Si₃₀C₁₀O₅₅H₃₀ model of organosilicate glass (SiCOH) with a methyl-to-silicon ratio of 1:3, one NH3 molecule by transition-state theory on PBE0-D3(BJ) on r2SCAN+rVV10 geometries (remark: not checked against measurements; the glass is a bond-switching model; may hold only below about 10^5 Pa; uncertain by an order of magnitude or more; a real film may be far more permeable; in some cells what the saddle joins is unconfirmed, or a lower path may be missing, or the top is approximate, as no saddle converged) -> dilute-gas permeability at 25 °C (log10 of the value in mol/(m s Pa), median of 5 cells) -21.3
pair of neutral Ca and Ga atoms in vacuum, lowest electronic state found, head-on collision, vs. center-of-mass energy by scalar-relativistic ωB97M-V (remark: not checked against measurements) -> distance of closest approach r0 at E = 1000 eV 0.521 angstrom, distance of closest approach r0 at E = 3000 eV 0.3528 angstrom
amorphous In-Ga-Zn oxide (In:Ga:Zn = 2:1:1), O atom (bonded to 2 In and 2 Zn; 2.43 Å from the defect) at interstitial H (charge -1; as H on metal; nearest metals Zn at 1.7 Å, Zn at 1.8 Å, In at 2.1 Å, In at 3.1 Å and In at 3.3 Å) by HSE06 on r2SCAN geometries (remark: such values missed their lab check; a learned potential made the glass; usually not the lowest form at this charge) -> ¹⁷O C_Q 1.87 MHz
single Os vacancy on Si-terminated OsSi(111) (CsCl type), unreconstructed surface, lowest-energy termination by DFT (r2SCAN) (remark: this method missed its lab check on pure metals' adatoms; a lower path may exist; uses lower magnetic states in which it wasn't relaxed; this ideal face wouldn't be stable in equilibrium) -> migration activation energy 3.12 eV, total activation energy of diffusion (E_form + E_mig), stoichiometric crystal at 300 °C 3.53 eV